H-Si(100) surface (2×1, 1 H on each dimer atom), etch step (*Si)2(*SiH)CF + HF(g) → (*Si)2CHF + *SiHF (HF breaking the C-Si dimer bond; C in place of the reacting Si atom), 1.18 nm² cell by r2SCAN+rVV10 -> ZPE(TS) − ZPE(adsorbed reactant) -0.07 eV, zero-point energy correction to the TS energy with respect to the isolated reactants 0.00 eV, zero-point energy term in the adsorption energy of the pre-reaction complex 0.07 eV, ΔE_ZPE for forming the product from the separated reactants 0.13 eV
gas-phase ion-pair formation e⁻ + InCl3(PMe3) → InCl2(PMe3)⁺ + Cl⁻ + e⁻ by PBE0-D3(BJ)//ωB97X-D3(BJ) (remark: not checked against measurements) -> E_th (thermochemical, 0 K) 6.76 eV
a-In-Ga-O (cation ratio In:Ga = 2:1), O atom (bonded to 2 In and 2 Ga; 2.91 Å from the defect) at interstitial H (charge +1; as a hydroxyl; nearest metals Ga at 2.5 Å, Ga at 2.6 Å, Ga at 2.6 Å, In at 2.8 Å and In at 2.9 Å) by DFT (r2SCAN) (remark: not checked against measurements; a learned potential made the glass; without the cell's charged background, about 0.2 eV higher per unit of positive charge; with the core hole its sign may differ) -> O 1s XPS binding energy shift (initial-state approximation) referenced to the mean of all O sites in the defect-free film 0.35 eV, initial-state O 1s core-level binding energy shift relative to the same atom in the defect-free structure 0.02 eV
amorphous InGaZnO4, Zn atom (with a share of the trapped electrons; neighbours O at 1.94 and 2.13 Å; H at 1.86 Å; nearest metal Ga at 2.46 Å; 1.75 Å from the defect) at an O vacancy holding one H (charge -1; as H on metal; the missing O was bonded to 1 In, 2 Ga and 1 Zn; nearest metals Zn at 1.8 Å, Ga at 2.2 Å, Ga at 2.4 Å, In at 2.5 Å and Ga at 2.9 Å) by DFT (r2SCAN) (remark: not checked against measurements; a learned potential made the glass; it may ionize in a larger cell; metals trap two of the electrons, and in HSE06 such forms are almost never as stable as charge +1; includes a lasting rearrangement of the glass; without the cell's charged background, about 0.2 eV higher per unit of positive charge; with the core hole its sign may differ) -> Zn 1s XPS binding energy shift (initial-state approximation) referenced to the mean of all Zn sites in the defect-free film 1.29 eV, initial-state Zn 1s core-level binding energy shift relative to the same atom in the defect-free structure 1.32 eV
bare Rh(111), Cl atom (bonded to Ti, and to Rh of the surface; one of 2 alike) of intact adsorbed TiCl4, coverage 1.01 per nm² by PBEsol ΔSCF on r2SCAN+rVV10 geometries (remark: not checked against measurements) -> Cl 2p3/2 XPS chemical shift referenced to Cl bonded to Ti in the free TiCl4 molecule after addition of the adsorbate-free surface's work function -2.34 eV
substitutional F at the O site in a-InGaZnO with In:Ga:Zn = 5:1:6, at an O site originally bonded to Zn at 1.90 Å, Zn at 1.93 Å, In at 2.09 Å by DFT (r2SCAN) (remark: a learned potential made the glass; not checked against measurements; one site in one model; in a larger cell the conduction band may take its electrons; the ion has left its site, so it's more like an interstitial near a neutral vacancy; includes a lasting rearrangement of the glass) -> (+/−) level's depth below the conduction band minimum -1.15 eV
molybdenum (Mo) in Im-3m, Pd substituting for Mo at the (112) coherent twin boundary by PBEsol on r2SCAN geometries (remark: not checked against measurements) -> segregation energy at the site closest to the fault plane (negative = bound) -0.442 eV, ΔE_seg (most favorable site near the fault, negative = segregation favored) -0.529 eV
thermal AB-cycle ALD of WSi2 (A = W(CH3)6, B = SiH4) on Si-terminated tetragonal WSi2(112), doses: 10 Pa for 2 s then 100 Pa for 10 s, with 5 s purges by a mean-field microkinetic model on optB88-vdW//rev-vdW-DF2 (worse than guessing on published processes) (remark: this model missed its lab check; growth from the precursor alone may be false; the model has no sink for the precursor's carbon, so any that stays limits growth; saturation is unsure, as dense layers rebuild the surface; no growth of WSi2, with solid SiC favoured; that may be false, as this functional puts deposition too far uphill; not yet steady) -> net Si GPC at 200 °C 0.058 atoms/nm², net W GPC at 200 °C 0.029 atoms/nm²
Si–Si bond rupture on H₂O attack in aqueous medium (silicon represented by the cluster Si(SiH3)2(OH)–SiH3), 2 further explicit waters, in pure water, direct path with no adduct by ωB97M-V/SMD//B3LYP-D4 (remark: this method missed its lab check) -> free energy of activation ΔG_act (25 °C, max. rise from reactants or any prior minimum) 119.4 kJ mol⁻¹, log10 of the per-bond transition state theory rate in s⁻¹ at 25 °C in pure H2O -8.1
β-phase Si3N4 (0001) surface with areal densities of 6.0 NH2/nm² and 6.0 NH/nm², band of the bend of NH bonded to two Si (mixed with the Si-N stretch of NH2 bonded to Hf and Si; the 3rd highest in wavenumber of 4 such; one mode per cell) at the reacting site before the step N-HfCl3* + NH3 → N-HfCl2(NH2)* + HCl (earlier: HfCl4 binds at N-H and loses Cl as HCl), 1.5 nm² cell by rev-vdW-DF2 (remark: such values missed their lab check in r2SCAN+rVV10; less sure, as it couples to atoms that were held) -> harmonic normal-mode frequency 757 cm⁻¹
gaseous InMe(AsH3), name: (arsine)(methyl)indium by CCSD(T)//ωB97X-D3(BJ) (remark: not checked against measurements) -> ionisation energy (vertical) 7.24 eV, adiabatic ionization energy 6.98 eV, EA (vertical) 0.09 eV
alpha-quartz SiO2 in P3221, Be migration by the interstitial mechanism, path: the lowest for long-range travel along one line, charge +2 by DFT (r2SCAN) (remark: not checked against measurements) -> lowest principal component of the activation elastic dipole tensor, transition state minus the orientation average of the ground state (positive if the crystal expands) -2.3 eV, second-largest eigenvalue of the migration dipole tensor P_sad − ⟨P_gs⟩, ground state averaged over its orientations, positive sign for dilation 0.3 eV, largest eigenvalue of ΔP_ij = P_ij(saddle) − ⟨P_ij(ground state)⟩ averaged over orientations (positive for lattice expansion) 0.4 eV
Ruddlesden-Popper phase Sr3Ti2O7, (001) film at +3% biaxial strain, space group Cmc21, the ideal Ruddlesden-Popper cell's axes a ≤ b by PBEsol on r2SCAN+rVV10 geometries (remark: not checked against measurements) -> average BEC of O along a -2.78 e, average Born effective charge of O along the b axis -2.78 e, mean Z*_cc(O) -2.82 e
one adsorbed H atom on the bare (10-10) surface of GaN by r2SCAN+rVV10 -> distance to the closest N atom at the energetically most favorable site 1.02 Å, Δz from the clean surface's topmost atom, at the most stable binding site 0.95 Å, q_Bader at the most stable adsorption site 0.36 e, absolute Hirshfeld spin moment of the adatom at its most stable site 0.01 Bohr magnetons
dissociation of adsorbed HCHO into adsorbed HCO and H on Ru(10-11) by rev-vdW-DF2 (remark: this method missed its lab check) -> activation energy (E_a) relative to the adsorbed reactant state 0.12 eV, apparent activation barrier, referenced to the gas-phase reactant -1.83 eV
reaction SiHCl(a) → SiCl(a) + H(a) on δ-Ni2Si(100), Ni termination, b < a < c axis convention by harmonic transition-state theory on RPBE//rev-vdW-DF2 -> log10 of the forward rate constant in s⁻¹ at 200 °C 11.4, log10 of the forward rate constant in s⁻¹ at 300 °C 11.8, log10 of the forward rate constant in s⁻¹ at 400 °C 12.0, base-10 logarithm of the per-site reverse rate constant in s⁻¹ at 300 °C and unit coverages 10.2
hydroxylated α-Al2O3(0001) (15.3 bridging OH/nm²), band of the bend of OH bonded to two Al (the 3rd highest in wavenumber of 5 such; 4 modes per cell) at the reacting site after the step O-H* + MoCl5 → O-MoCl4* + HCl, 1.4 nm² cell by DFT (PBEsol) (remark: not checked against measurements; the product may have lower forms) -> out-of-plane IR intensity per cell 84 km/mol
missing oxygen atom in amorphous In-Zn oxide with an In-to-Zn atomic ratio of 1:3, 153-atom sample no. 7 by r2SCAN + transition-state theory (remark: a learned potential made the glass; not checked against measurements; corrected for the glass's own relaxation) -> log10 D (cm²/s) at 400 °C, E_F at the CBM, with trapping in charge state 0 -10.8
4H-SiC in P63mc, interstitial N, net spin 1 μB at charge 0 and 0 μB at charge -1, in a metastable form at charge 0 by hybrid DFT (HSE06) (remark: such energies were too low in their lab check) -> vertical absorption energy for exciting an electron from the defect at charge -1 to the conduction band 2.42 eV, classical (Franck-Condon) emission energy for radiative hole capture at charge -1 0.72 eV
the gas-phase dissociative ionization e⁻ + ZrI4 → ZrI3 + I⁺ + 2 e⁻ by r2SCAN-D4//ωB97X-D3(BJ) (remark: not checked against measurements; includes a large, rough spin-orbit shift) -> E_th (thermochemical, 0 K) 13.79 eV
Mo(110) (bare) versus SiOCH, represented by methylated amorphous SiO2 with 2.8 Si–CH3 and 1.4 OH per nm², initial uptake of MoCl5 after the inhibitor acetylacetone (enol) (100 Pa; a full layer wherever it stays), precursor at 10 Pa by transition-state theory on rev-vdW-DF2//r2SCAN+rVV10 (no better than guessing on published processes) (remark: this method missed its lab check on sticking probabilities; first steps on ideal surfaces, not a film's selectivity; one patch of a glass that a learned potential made; the limits are for a further step that takes 1 s or no time; the slab may have a lower form; this approach missed its lab check on selectivity; uptake on Mo(110) is rough) -> lower limit of the common logarithm of the Mo(110)-to-SiOCH uptake-rate ratio at 250 °C -3.8, lower limit of the common logarithm of the Mo(110)-to-SiOCH uptake-rate ratio at 400 °C -5.9, lower limit of the common logarithm of the Mo(110)-to-SiOCH uptake-rate ratio at 550 °C -7.2, upper limit of the log10 uptake-rate ratio Mo(110)/SiOCH at 250 °C 4.2, upper limit of the log10 uptake-rate ratio Mo(110)/SiOCH at 400 °C 0.6, upper limit of the log10 uptake-rate ratio Mo(110)/SiOCH at 550 °C 0.5
indium(III) phosphide (InP) in F-43m, Na interstitial at the (111) coherent twin boundary, a rotation twin, charge +1, relative to its lowest site in the bulk on the polar fault's lower-energy side by r2SCAN (VASP) (remark: not checked against measurements; uncertain by about 0.005 eV from the potential step across the fault) -> E_seg (0.0 Å from the fault midplane, coordinated by 3 P + 3 In) -0.270 eV, relative energy of the site coordinated by 4 P, 3.0 Å from the fault centre towards the anion-terminated face 0.005 eV, relative defect energy ΔE at a site with 4 indium and 6 phosphorus neighbours, 3.0 Å from the fault mid-plane on the cation-face side 0.152 eV, relative energy of the site coordinated by 4 P, 3.9 Å from the fault centre towards the cation-terminated face -0.002 eV, site energy at 3.9 Å from the fault center toward the anion face, next to 4 In and 6 P 0.166 eV, relative defect energy ΔE at a site with 4 indium and 6 phosphorus neighbours, 6.4 Å from the fault mid-plane on the cation-face side 0.160 eV
gas-phase reaction Ir(allyl)(C2H4)2 + H2 → IrH(C2H4)2 + propene by r2SCAN-D4//PBE0-D3(BJ) (remark: not checked against measurements) -> reaction enthalpy change, ΔH_rxn (298 K) 79.5 kJ mol⁻¹
V_MoV_S vacancy complex on adjacent sites in freestanding monolayer 2H-MoS2 by dielectric-dependent range-separated hybrid r2SCAN (remark: such values missed their lab check) -> (+/0) level relative to the valence band maximum 0.43 eV, (+/0) level's depth below the conduction band minimum 2.33 eV, position of the +1/0 defect transition level relative to E_vac -6.23 eV, (0/−) level relative to the valence band maximum 1.51 eV, (0/−) level's depth below the conduction band minimum 1.24 eV, position of the 0/-1 defect transition level relative to E_vac -5.15 eV